Simulation summary

Within DFT-LDA, ordered YAs0.5P0.5 [P4/mmm] is found to have an enthalpy of mixing ΔH_mix from the Fm-3m end members YAs and YP of 9.336 meV atom⁻¹.